Calculations on an O atom (bonded to 3 Ga at 1.82 to 1.97 Å) (the higher in coupling of 2 such) in a-In-Ga-O (cation ratio In:Ga = 1:5) (defect-free, melt-quenched sample 2) with r2SCAN with semicore states (remark: such values missed their lab check; a learned potential made the glass) yield a ¹⁷O quadrupolar coupling constant C_Q of 5.73 MHz.

Calculations on an O atom (bonded to 1 In and 2 Ga at 1.92 to 2.12 Å) in amorphous InGaZnO4 of low density (5.53 g/cm³) (defect-free, quenched sample 6) with LAK on r2SCAN geometries (remark: such values missed their lab check; a learned potential made the glass) yield a ¹⁷O quadrupolar coupling constant C_Q of 6.15 MHz.

With LAK on r2SCAN geometries, we obtain for an O atom (of a hydroxyl; neighbours Ga at 1.88 Å (which has 4 O), In at 2.13 Å (5 O); H at 0.972 Å; 0.97 Å from the defect) at interstitial H (charge -1; as a hydroxyl; nearest metals Ga at 2.3 Å, In at 2.7 Å, Ga at 2.9 Å, In at 2.9 Å and Ga at 2.9 Å) in amorphous phase of In-Ga-Zn-O with 2:2:1 cation stoichiometry (remark: such values missed their lab check; a learned potential made the glass; metals trap two of the electrons, and in HSE06 such forms are almost never as stable as charge +1; the sign means little, as η is near 1) a ¹⁷O quadrupolar coupling constant C_Q of 6.53 MHz and an EFG asymmetry parameter η of 0.94.

With DFT-r2SCAN, we obtain for an O atom (bonded to 1 In and 3 Zn; 2.73 Å from the defect) at an O vacancy holding two H (charge 0; as two H on metals; the missing O was bonded to 3 In; nearest metals In at 2.0 Å, In at 2.3 Å, In at 2.8 Å, Zn at 3.5 Å and Zn at 3.6 Å) in a-In-Zn-O (cation ratio In:Zn = 1:5) (remark: such values missed their lab check; a learned potential made the glass) a ¹⁷O quadrupolar coupling constant C_Q of 3.43 MHz and an EFG asymmetry parameter η of 0.41.